H3O⁺-assisted hydrolysis of Ga(OH)2(H2O)–AsH2 (a cluster mimicking GaAs) at the Ga–As bond in water (4 further explicit waters, etchant at 1 mol/L, hydrolysis) was studied in ωB97M-V/C-PCM//B3LYP-D4 (remark: this method missed its lab check; no saddle was found, so a constrained structure stands in for it; in ωB97M-V/SMD it lies below a neighboring minimum, so is no barrier from that side; includes the metal's uptake of water; the metal may hold too few waters), where its G_rel(TS2) at 25 °C (Ga–As bond rupture, isolated reactants = 0) equals 8.2 kJ mol⁻¹.
An O atom (bonded to 1 In and 3 Zn; 2.85 Å from the defect) at an O vacancy holding two H (charge 0; as two H on metals; the missing O was bonded to 2 In and 2 Zn; nearest metals Zn at 1.9 Å, In at 2.1 Å, In at 2.2 Å, Zn at 3.0 Å and Zn at 3.3 Å) in amorphous indium-zinc oxide (1:2 In:Zn) was studied in LAK on r²SCAN geometries (remark: such values missed their lab check; a learned potential made the glass), where its ¹⁷O quadrupole coupling C_Q (eQV_zz/h) equals 2.13 MHz.
Within RPBE//rev-vdW-DF2, CH2CHCC* decomposition to CHCHCC* + H* over Mo/N-terminated β-Mo2N(001) (remark: the program warned about an electronic state) is found to have an E_TS − E_IS, with the adsorbed reactant as initial state of 0.67 eV.
cubic titanium carbide (space group Fm-3m, No. 225) was studied in r2SCAN, where its lattice parameter a equals 4.333 Å. Measurements on it find a = 4.32 Å.
the gas-phase electron-impact dissociative ionization e + WHCl2 → WHCl⁺ + Cl + 2e was studied in r²SCAN-D4//ωB97X-D3(BJ) (remark: not checked against measurements), where its 0 K thermochemical threshold energy equals 12.73 eV.
The complex formed by a lithium interstitial defect and nitrogen substituting for oxygen in monoclinic hafnium oxide (space group P2_1/c, No. 14) (in its lowest form at each charge) was studied in HSE06 (remark: the pair may not be bound; the supercell may bias an open shell's anisotropy; it may have changed its form; a charge isn't stable at this strain; not checked against measurements), where its (+3/+2) charge transition level above the VBM at +2% biaxial strain in the (001) plane equals 1.538 eV.
Within r²SCAN+rVV10, the reaction H(g) → H(surface) on H-adsorbed Cu(110) (θ = 16.7 H/nm², initially adsorbate-free surface) (0.72 nm² cell) (remark: this method missed its lab check; a rebuilt layer, which a real surface needn't reach) is found to have a coverage-averaged reaction energy, 0 → this coverage of -2.55 eV.
Within r²SCAN-D4/SMD//B3LYP-D4, Si nitride Si-N bond cleavage by OH⁻ (Si(NH2)(OH)2-N(SiH3)2 cluster, aqueous phase) (3 further explicit waters, etchant at 1 mol/L, associative path) (remark: this method missed its lab check; ωB97M-V's Si-N barriers are far below those from measured etch rates) is found to have a ΔG‡(25 °C, largest rise from reactants or any earlier minimum) of 51.7 kJ mol⁻¹ and a base-10 logarithm of the per-bond Eyring rate in s⁻¹ at 25 °C and an etchant concentration of 1 mol L⁻¹ of 3.7.
An O atom (bonded to 3 In and 1 Zn; 3.49 Å from the defect) at an O vacancy (charge 0; the missing O was bonded to 2 In and 2 Zn; nearest metals Zn at 1.5 Å, Zn at 1.9 Å, In at 1.9 Å, In at 2.4 Å and Ga at 3.5 Å) in a-InGaZnO4 obtained at a quenching rate of 270 K ps⁻¹ was studied in HSE06 on r²SCAN geometries (remark: such values missed their lab check; a learned potential made the glass), where its ¹⁷O quadrupole coupling C_Q (eQV_zz/h) equals 3.56 MHz.
The reaction [C5H7O2]* + MoCl5 → Cl* + [C5H7O2]MoCl4* at a full inhibitor layer of acetylacetone (enol) (bound by Hacac + OH* → C5H7O2* + H2O; 2.8 per nm²) on (0001) surface of wurtzite CoO bearing 5.7 bridging OH groups per square nanometre, representing cobalt native oxide (1.40 nm² cell) was studied in rev-vdW-DF2//r²SCAN+rVV10 (remark: not checked against measurements; from a constrained structure, not a true saddle; its electronic state is in doubt; this method nearly closes the oxide's gap), where its energy of the transition state with respect to the separated reactants equals -0.52 eV and its activation energy from the adsorbed state equals 2.52 eV.
gaseous POI2 (name: diiodooxophosphorus) was studied in ωB97X-D3(BJ), where its Hirshfeld charge q(P) equals 0.29 e, its Hirshfeld charge q(O) equals -0.32 e, its per-atom I Hirshfeld charge equals 0.01 e, its Hirshfeld spin population on the P atom equals 0.39, its Hirshfeld spin population on the O atom equals 0.19 and its Hirshfeld spin population per I atom equals 0.21.
Within HSE06, Ca-Zr co-doped wurtzite Al0.75Sc0.25N with 8.33% Ca and 8.33% Zr on the cation sites (stress-free, one quasi-random Al28Sc12Zr4Ca4N48 cell, single domain) (remark: not checked against measurements) is found to have an elastic modulus C11 of 276 GPa, an elastic modulus C12 of 144 GPa, an elastic modulus C13 of 129 GPa, an elastic modulus C33 of 188 GPa and an elastic modulus C44 of 95 GPa.
Within scalar-relativistic PBE0, a neutral Na atom interacting with a neutral Bi atom in vacuum (lowest electronic state found, head-on collision, by centre-of-mass energy) (remark: not checked against measurements; lacks spin-orbit coupling, which matters here) is found to have a minimum internuclear distance at a collision energy of 1 eV of 2.174 Å, a minimum internuclear distance at a collision energy of 3 eV of 1.982 Å, a minimum internuclear distance at a collision energy of 10 eV of 1.651 Å, a minimum internuclear distance at a collision energy of 30 eV of 1.340 Å and a minimum internuclear distance at a collision energy of 100 eV of 1.046 Å.
Within PBE0-D3(BJ)//ωB97X-D3(BJ), the gas-phase dissociative electron attachment e⁻ + Ir(thd) → Ir⁻ + thd (thd: 2,2,6,6-tetramethyl-3,5-heptanedionato) (remark: not checked against measurements) is found to have a 0 K thermochemical threshold energy of 1.84 eV.
An O atom (neighbours Zn at 1.94 Å (which has 4 O), In at 2.16 Å (7 O), In at 2.20 Å (6 O), In at 2.20 Å (7 O); 3.12 Å from the defect) at an O vacancy holding one H (charge +1; as H on metal; the missing O was bonded to 2 In, 1 Ga and 1 Zn; nearest metals Zn at 1.8 Å, In at 2.0 Å, In at 2.1 Å, Ga at 2.8 Å and Ga at 3.5 Å) in amorphous In-Ga-Zn oxide (In:Ga:Zn = 3:1:2) was studied in r2SCAN (remark: such values missed their lab check; a learned potential made the glass), where its ¹⁷O quadrupole coupling C_Q (eQV_zz/h) equals 1.23 MHz and its η_Q equals 0.46.
Within r2SCAN, an O atom (bonded to 3 Ga; 3.38 Å from the defect) at interstitial H (charge +1; as a hydroxyl; nearest metals In at 2.5 Å, Ga at 2.5 Å, In at 2.6 Å, Ga at 3.0 Å and Ga at 3.0 Å) in In-Ga-Zn oxide (amorphous, 1:2:1 metal atomic ratio) (remark: not checked against measurements; a learned potential made the glass; includes a lasting rearrangement of the glass; without the cell's charged background, about 0.2 eV higher per unit of positive charge; with the core hole its sign may differ) is found to have a ΔE_B(O 1s, initial state) with respect to the pristine-film O average of 0.69 eV and an O 1s binding energy shift in the initial-state approximation, relative to the same atom without the defect of 0.07 eV.
missing O atom with H added, near the boundary of amorphous HfO2 on amorphous In3GaZn2O8 (2.9 Å into the amorphous In3GaZn2O8 from interface 1) was studied in HSE06 (remark: one site in one model; not checked against measurements), where its energy required to remove the H atom to a free neutral atom at fixed defect charge +1 equals 2.74 eV.
Within r²SCAN on HSE06 geometries, Ge on Si's site in β-Si3N4 (space group P63/m) (charge -1, spin 1/2, about Cs symmetry, nucleus: Si with 4 N at 1.73 to 1.74 Å, 4.51 Å from the atom with the most spin) (remark: this charge is never the stable one) is found to have a site spin magnetisation (Voronoi-cell integration) of 0.005 electrons.
A Ga atom (bonded to 4 O; 3.80 Å from the defect) at interstitial H (charge +1; as a hydroxyl; nearest metals Ga at 2.3 Å, Ga at 2.3 Å, Ga at 2.8 Å, Ga at 2.8 Å and Ga at 3.2 Å) in glassy Ga2O3 was studied in HSE06 on r²SCAN geometries (remark: such values missed their lab check; a learned potential made the glass), where its ⁷¹Ga quadrupole coupling C_Q (eQV_zz/h) equals 20.6 MHz.
The reaction HfCl4 → HfCl3* + Cl* at a full inhibitor layer of acetic acid (bound by AcOH → C2H3O* + O* + ½ H2; 3.9 per nm²), less one molecule per cell, on pristine Mo(110) (1.54 nm² cell) was studied in rev-vdW-DF2//r²SCAN+rVV10 (remark: not checked against measurements), where its reaction energy from the separated reactants to the adsorbed products equals -2.42 eV.
The initial uptake of bis(cyclopentadienyl)dihydridomolybdenum after the inhibitor aniline (100 Pa; a layer with a one-molecule gap in each cell wherever it stays) on bare Mo(110) surface versus an amorphous Si3N4 surface with 4.3 NH2 per nm² and 4.3 NH per nm² (precursor at 10 Pa) was studied in transition-state theory on rev-vdW-DF2//r²SCAN+rVV10 (no better than guessing on published processes) (remark: this method missed its lab check on sticking probabilities; first steps on ideal surfaces, not a film's selectivity; one patch of a glass that a learned potential made; the slab has a lower form; this approach missed its lab check on selectivity; uptake on Mo(110) may be too high), where its log10[uptake rate on Mo(110) / uptake rate on Si3N4] at 150 °C equals 21.3, its log10[uptake rate on Mo(110) / uptake rate on Si3N4] at 250 °C equals 18.3 and its log10[uptake rate on Mo(110) / uptake rate on Si3N4] at 350 °C equals 16.2.
The reaction C3H9Si* + H2 → C3H10Si + H* at a full inhibitor layer of (dimethylamino)trimethylsilane (bound by SiMe3(NMe2) + H* → SiC3H9* + C2H7N; 2.8 per nm²) on amorphous SiO2 film surface with an areal OH density of 4.1/nm² (1.45 nm² cell) was studied in rev-vdW-DF2//r²SCAN+rVV10 (remark: r2SCAN+rVV10 missed its lab check on layers' densities and losses; one patch of a glass that a learned potential made; the slab has a lower form), where its activation energy from the adsorbed state equals 2.41 eV, its energy of the transition state with respect to the separated reactants equals 2.38 eV, its reaction energy from the separated reactants to the adsorbed products equals 0.77 eV, its reaction energy including product desorption, relative to the separated reactants equals 1.13 eV and its desorption energy of the gaseous by-product equals 0.36 eV.
Within r2SCAN, the Ti–Ti solute pair (both atoms on Al lattice sites) in cubic nickel monoaluminide (space group Pm-3m, No. 221) (CsCl type structure, 108-site supercell, 4.04 Å apart, on lattice sites 4.05 Å apart, sharing 2 host neighbours) (remark: not checked against measurements; may not be converged with the k-mesh) is found to have a binding energy (positive for attraction) of 0.043 eV.
Within r²SCAN+rVV10, a 2-atom Ir cluster on hydroxylated α-Al2O3(0001), with 15.3 bridging OH per nm² (lowest form found, unreacted with the surface) (remark: this method missed its lab check) is found to have an E_b/n relative to isolated adatoms (positive = attractive) of 1.64 eV, an adatom detachment energy (one atom, final state an isolated adatom) of 3.28 eV, an excess energy per atom relative to the bulk metal of 4.54 eV and a per-atom atomization energy of the supported cluster, to free atoms and the bare surface of 3.04 eV.